## oxygen vacancy with added hydrogen and fluorine near the interface between amorphous SiO2 and amorphous InGaZnO4 (model 2), 6.6 Å into the amorphous InGaZnO4 from interface 1
r²SCAN results
remark: one site in one model; shallow levels aren't counted
stable charge across the gap of amorphous InGaZnO4: 2 e

## clean Au(111) single-crystal surface, ordered monolayer of the phosphonic acid C12H27O3P (R-PO(OH)2 → RPO3H* + ½ H2, R = dodecyl), 3.43 molecules per nm², 1 per cell
rev-vdW-DF2 results
remark: this kind of calculation missed its lab check; without the herringbone reconstruction
monolayer thickness (from the uncoated surface's top atom to the molecules', not counting H): 12.4 Å

## a Si dangling bond (backed by three N) near the interface of SiO2 on Si3N4 (model 2), 2.3 Å into the amorphous Si3N4 from interface 1
HSE06 results
remark: one site in one model; this method missed its lab check
effective correlation energy U (charge 0): 1.30 eV

## an adlayer of atomic O on Al-terminated Al3Ta(110), 1.4 nm² cell
rev-vdW-DF2 results
remark: not checked against measurements; the surface itself rearranges; at best metastable in rev-vdW-DF2; may be far too high, as forms that rebuild the surface were set aside
mean formation energy per adsorbate (22.2 per nm², against O2(g)): -4.15 eV

## gas-phase dissociation AlMePh → AlPh + CH3
CCSD(T)//ωB97X-D3(BJ) results
remark: not checked against measurements
bond dissociation energy at 0 K: 1.85 eV

## gaseous W(PH3), name: (phosphine)tungsten
CCSD(T)//ωB97X-D3(BJ) results
remark: not checked against measurements
anion vertical detachment energy (the anion is rearranged): 1.46 eV

## scandium trialuminide [Pm-3m], off-center H on the Al site
r2SCAN + defect scattering theory results
remark: not checked against measurements
residual resistivity in the dilute limit: 10.2 μΩ cm per at.%

## Pca2_1 ZrO2 with 12.5 cat.% Y clustered on adjacent cation sites and compensating V_O on 3.12% of O sites, stress-free, Zr28Y4O62 cell, uniform polarization reversal with oxygen crossing the cation planes, through Pbcm
HSE06 on r2SCAN+rVV10 geometries results
remark: not checked against measurements; the polar phase is strongly distorted
switching barrier: 183.4 meV per formula unit

## N,N'-diisopropylacetamidine adsorbed on hydroxylated α-Al2O3(0001), with 15.3 bridging OH per nm², coverage 0.73 per nm², intact
RPBE-D3//r2SCAN+rVV10 results
remark: not checked against measurements
adsorption energy (negative if bound): -0.94 eV

## amorphous In-Ga-O with In:Ga = 1:5, In atom (bonded to 6 O; 3.86 Å from the defect) at an O vacancy holding one H (charge -1; as H on metal; the missing O was bonded to 3 Ga; nearest metals Ga at 1.9 Å, Ga at 2.0 Å, Ga at 2.6 Å, Ga at 3.2 Å and Ga at 3.4 Å)
HSE06 on r2SCAN geometries results
remark: such values missed their lab check, which had only other elements; a learned potential made the glass; metals trap two of the electrons, and in HSE06 such forms are almost never as stable as charge +1
quadrupole coupling C_Q of ¹¹⁵In: -203 MHz

## CaCu5-type LaCu5, r2SCAN structure
r2SCAN+SOC results
product ρλ of resistivity and mean free path (constant mean free path, along a): 14.1 ×10⁻¹⁶ Ω m²
product ρλ of resistivity and mean free path (constant mean free path, along c): 6.80 ×10⁻¹⁶ Ω m²
product ρλ of resistivity and mean free path (constant mean free path, from the conductivity's mean over directions): 10.4 ×10⁻¹⁶ Ω m²

## reaction Si2* → 2 Si* on Co/Si-terminated CoSi(100)
harmonic transition-state theory on r2SCAN+rVV10//rev-vdW-DF2 results
remark: the same calculation in rev-vdW-DF2 missed its lab check on barriers; the saddle has no imaginary mode on a rigid slab; the slab's lower magnetic state isn't used
log10 of the forward rate constant in s⁻¹ (200 °C): 9.0
log10 of the forward rate constant in s⁻¹ (300 °C): 9.7
log10 of the forward rate constant in s⁻¹ (400 °C): 10.1
log10 of the backward rate constant in s⁻¹ (300 °C, per site at unit coverages): 12.4

## reaction IrCl3* + H* → IrCl2* + HCl* on the Ir(111) surface
harmonic transition-state theory on r2SCAN+rVV10//rev-vdW-DF2 results
remark: the same calculation in rev-vdW-DF2 missed its lab check on barriers; only an estimate, as no saddle converged
log10 of the forward rate constant in s⁻¹ (200 °C, per site at unit coverages): 2.1
log10 of the forward rate constant in s⁻¹ (300 °C, per site at unit coverages): 4.2
log10 of the forward rate constant in s⁻¹ (400 °C, per site at unit coverages): 5.7

## Si-terminated hexagonal MoSi2(10-11) with adsorbed CH4
r2SCAN+rVV10//rev-vdW-DF2 results
remark: the same calculation in rev-vdW-DF2 missed its lab check
adsorption energy (negative if bound): -0.16 eV

## Si(100)-(2×1), with one OH and one H on each dimer, and every OH on the same side of the row, C atom (in C6H16HfN2; bonded to 3 H and C; one of 2 alike) of the adsorbed product of the step O-H* + O-Hf(NEtMe)3* → (O)2Hf(NEtMe)2* + HNEtMe (earlier: Hf(NEtMe)4 binds at O-H and loses NEtMe as HNEtMe), coverage 0.85 per nm²
r2SCAN+rVV10 results
remark: the product may have lower forms
bond length C-H: 1.09 Å
bond length C-C: 1.53 Å
height above the adsorbate-free surface's top heavy atom: 2.6 Å

## B-niobia, substitutional Cr impurity at the Nb site
HSE06 results
remark: less sure for a partly filled d or f shell; the host's gap is unsure; this method missed its lab check
transition level above valence band (+1/0): 1.25 eV
transition level below conduction band (+1/0): 2.92 eV

## zinc-blende aluminum arsenide [F-43m], complex formed by a H interstitial and a substitutional Si impurity at the Al site, in its lowest form at each charge
r²SCAN results
remark: not checked against measurements
isotropic principal value of the elastic dipole (positive if it expands the crystal) (charge 0): -0.8 eV

## hydrogenated amorphous SiCN with 39 atomic percent hydrogen (simulated as Si36N22C28H54), reaction Si-CH3 + NH3 → Si-NH2 + CH4 of one molecule with one Si-CH3 bond, at one 1.86 Å bond picked for a low transition state, with the attacked Si bonded to 2 N and 2 C, and the leaving C to 3 H and 1 Si at angles of 110°, 111° and 112° to the bond, at the transition state
r2SCAN+rVV10 results
remark: the glass is a bond-switching model
Bader charge of the attacked Si: 2.97 e
Bader charge of the leaving C: -0.54 e
Bader charge of the molecule's N: -1.50 e
Bader charge of the transferred H: 0.45 e

## gaseous B(SiH3)3, name: tris(silyl)borane
binary-encounter-Bethe (BEB) theory on Hartree-Fock orbitals with an ωB97M-V threshold results
remark: not checked against measurements
total electron-impact ionization cross section at 70 eV: 15.3 Å²
total electron-impact ionization cross section at 100 eV: 14.1 Å²
total electron-impact ionization cross section at 200 eV: 10.4 Å²
total electron-impact ionization cross section at 500 eV: 5.74 Å²
total electron-impact ionization cross section at 1000 eV: 3.39 Å²

## 4H-silicon carbide, substitutional F impurity at the C site, 4H polytype, charge +3, on the C site with 4 Si at 1.88 to 1.90 Å, atom: C with 4 Si at 1.81 to 1.94 Å, 3.2 Å from the defect
HSE06 ΔSCF on r2SCAN geometries results
remark: such values missed their lab check
core-level C 1s binding-energy shift (relative to the same site in the perfect crystal): 1.48 eV
core-level C 1s binding-energy shift (relative to the mean over C's sites in the perfect crystal): 1.46 eV

## a-InGaZnO (In:Ga:Zn = 1:1:4), Zn atom (bonded to 4 O; 3.64 Å from the defect) at interstitial H (charge +1; as a hydroxyl; nearest metals Ga at 2.5 Å, Zn at 2.5 Å, Zn at 2.5 Å, Zn at 2.6 Å and Zn at 2.9 Å)
r²SCAN results
remark: such values missed their lab check; a learned potential made the glass
quadrupole coupling C_Q of ⁶⁷Zn: 12.3 MHz
field-gradient asymmetry η: 0.24

## the gas-phase dissociative electron attachment e⁻ + AlH2Cl → AlH2 + Cl⁻
r2SCAN-D4//ωB97X-D3(BJ) results
remark: not checked against measurements
thermochemical threshold energy at 0 K: 1.48 eV

## Hf0.75Zr0.25O2:Sr (Pca2₁, 3.12% cation-site substitution, 1.56% of O sites vacant for charge balance), stress-free, one quasi-random Hf23Zr8SrO63 cell
HSE06 results
remark: not checked against measurements
mean optical permittivity: 4.43

## free-standing (100) slab of polar orthorhombic (Pca21) HfO2 with 6 cation layers, polar axis c, with 2 × (O replaced by 2 F) on each face per 25 Å² cell
one-shot HSE06 on r2SCAN+rVV10 orbitals and geometries results
remark: not checked against measurements; the k-mesh can miss a band edge
electron affinity (from the bulk band edge, mean of both faces): 3.98 eV

## a-InGaZnO (In:Ga:Zn = 1:1:2), Ga atom (bonded to 4 O; 2.53 Å from the defect) at interstitial H (charge -1; as H on metal; nearest metals Zn at 1.7 Å, Zn at 1.7 Å, Ga at 2.5 Å, Zn at 3.0 Å and Ga at 3.2 Å)
r²SCAN results
remark: not checked against measurements; a learned potential made the glass; usually not the lowest form at this charge; without the cell's charged background, about 0.2 eV higher per unit of positive charge; with the core hole its sign may differ
initial-state Ga 1s binding-energy shift (relative to its element's mean in the defect-free film): 0.20 eV
initial-state Ga 1s binding-energy shift (relative to the same atom without the defect): -0.14 eV

## wurtzite aluminum nitride [P6_3mc], complex formed by a H interstitial and a substitutional C impurity at the N site, charge -1, spin 1/2, about Cs symmetry, nucleus: Al with 1 H at 1.80 Å, 3 N at 1.92 Å and 1 C at 1.96 Å, 1.8 Å from the atom with the most spin
DD-PBE0 on HSE06 geometries results
remark: this charge is never the stable one; the isotropic part lacks core polarization
isotropic ²⁷Al hyperfine coupling a: 12.5 MHz
axial ²⁷Al hyperfine coupling b (A∥ = a + 2b): 3.05 MHz

## Si2H6 adsorbed on Ru(0001) precovered with 11.8 Si per nm², 1.02 nm² cell
rev-vdW-DF2 results
remark: this method missed its lab check on clean surfaces; the layer has a lower arrangement that the search missed
adsorption energy (negative if bound): -0.38 eV

## dissociative electron attachment to gas-phase ZrF2(NH2) yielding F⁻ and ZrF(NH2)
r2SCAN-D4//ωB97X-D3(BJ) results
remark: not checked against measurements; a ground state's spin is unsure
thermochemical threshold energy at 0 K: 3.72 eV

## silylation channel of the gas-phase ZnCl2 + SiH2Cl2 reaction leading to Zn(SiHCl2)Cl + HCl
PBE0-D3(BJ)//ωB97X-D3(BJ) results
remark: not checked against measurements
reaction enthalpy at 298 K: 84.2 kJ/mol

## interstitial Cl in amorphous InGaZnO4 (cooled at 3 K/ps), charge -1, as a chloride ion, with Cl bonded to Zn at 2.29 Å, Zn at 2.46 Å
r²SCAN results
remark: a learned potential made the glass
highest harmonic wavenumber of the defect's atoms, with the host held: 258 cm-1
Bader charge of that Cl: -0.66 e

## aqueous cleavage of the Si-O bond of Si(OH)2-O in the ring Si(OH)2O(Si(OH)2O)3 (a cluster model of SiO2) by acid hydrolysis with H3O⁺, 3 further explicit waters, etchant at 1 mol/L, associative path
LC-ωPBE-D3(BJ)/SMD//B3LYP-D4 results
remark: this method missed its lab check; probably too high, as the hydronium must stay beside the bond
Gibbs energy barrier at 25 °C (largest rise from the reactants or any minimum reached first): 87.9 kJ/mol
log10 of the Eyring rate per bond in s⁻¹ (25 °C, 1 mol/L of etchant): -2.6

## isolated neutral Hf–W atom pair, lowest electronic state found, relative to the separate atoms
scalar-relativistic LDA results
remark: not checked against measurements
interaction energy (0.4 Å apart): 10102.7 eV
interaction energy (0.45 Å apart): 7037.1 eV
interaction energy (0.5 Å apart): 4948.0 eV
interaction energy (0.6 Å apart): 2509.9 eV
interaction energy (0.7 Å apart): 1338.4 eV
interaction energy (0.8 Å apart): 749.3 eV